Calculated properties

Crystal; Symmetry; System; Functional; Remark; Result
C6H14N2Te10; No. 2; -; HSE06+D3(BJ); -; lowest Γ-point phonon frequency excluding acoustic modes (imaginary reported as negative) 36.64 cm⁻¹
AlRu4Nb2Ti; No. 166; (0001)-plane biaxial strain: +1%; HSE06 hybrid DFT; -; "average DOS within approximately ±0.2 eV of the Fermi level 0.217 states/eV per atom; ΔE vs. the undeformed cell 4.064 meV atom⁻¹; average in-plane stress (tensile positive) 4.407 GPa"
Al2ZrN; No. 65; -; r2SCAN meta-GGA; -; bulk modulus B0 151 GPa
Sn2Ag3Pd4; No. 12; lattice parameters set to Pd4Cu3Sn2 values; GGA-PBEsol; -; calculated bandgap energy 0.00 eV
C8H14O6Te2; No. 2; -; B3LYP+SOC; -; calculated bandgap energy 5.33 eV
RuV5Si2; No. 115; -; r2SCAN meta-GGA; -; heat of formation -0.63 eV/atom
Sn2MgSe2Te; No. 42; -; OFR2; -; volume per atom 26.2 A^3/atom
MnCuSrGe2; No. 5; -; vdW-DF2; "not the ground state; doubtful: it includes the strain energy of another functional's geometry"; energy per atom referenced to the I-4m2 atomic arrangement 16.86 meV atom⁻¹
Sc2CuInO5; P3m1; -; TPSSh; doubtful: the run may have ended in a false, metastable or unconverged electronic or spin state; calculated smallest valence-to-conduction band gap at the same k-point 0.268 eV
In3Te4; No. 166; uniaxially strained by +0.8% along [1-100]; r2SCAN+D3(BJ); -; average transverse strain -0.247 %
GdSn3; P4/mmm; -1.5% uniaxial strain along [110], other dimensions held; CHGNet 0.3.0 (machine-learned potential); -; "ΔE vs. the undeformed cell 1.541 meV atom⁻¹; uniaxial stress σ (positive in tension) -1.254 GPa"
InNi2; No. 164; -; DFT-LDA; doubtful: it includes the strain energy of another functional's geometry; heat of formation -0.03 eV/atom